Computed values

Calculations on BaPbO3 [Imma] with HSE06 yield a calculated smallest valence-to-conduction band separation at the same k-point of 0.50 eV.

Calculations on Hf3Co2Si3 [No. 63] with r²SCAN yield a bulk modulus B_0 of 178 GPa.

Calculations on a (0001)-oriented surface of LaCo4B [No. 191] with r²SCAN yield a surface energy of 1.8 J/m2.

Experiment gives CaSO4·2H2O (C2/c) a bulk modulus of 42 GPa (gypsum, equation of state). Calculations on CaSO4·2H2O gypsum with r2SCAN+rVV10 yield a bulk modulus B_0 of 51 GPa.

With r2SCAN+D4, we obtain for C6H8N10 [No. 14] a formation energy per atom of -0.1 eV per atom.

With r²SCAN, we obtain for Hf3Se4 [No. 176] an atomic volume of 24 Å³/atom.

Calculations on a (110)-oriented surface of SrCo2H6 [No. 51] with r²SCAN yield a surface energy of 0.9 J/m2.

Calculations on a (211)-oriented surface of antiperovskite Ca3SbN with r²SCAN yield a surface energy of 1.1 J/m2.

Calculations on a (110)-oriented surface of omeiite (OsAs2) [No. 58] with r²SCAN yield a surface energy of 1.7 J/m2.

Calculations on BaMg2Sb2 [P-3m1] with r²SCAN yield a formation energy per atom of -1.0 eV per atom.

When SiO2 (P41212) is measured, the formation enthalpy is -3.142 eV/atom (α-cristobalite, 298 K) and the cohesive energy is 6.4 eV per atom (α-cristobalite). Calculations on alpha-cristobalite silica [No. 92] with the RPA on formation and cohesion (on r2SCAN's orbitals) yield a RPA energy of formation ΔE_f of -3.05 eV per atom and an atomisation energy per atom within the random phase approximation (RPA) of 6.17 eV per atom.

With r2SCAN+rVV10, we obtain for a (103)-oriented surface of CdZnTe2 [No. 122] a surface energy of 0.5 J/m2.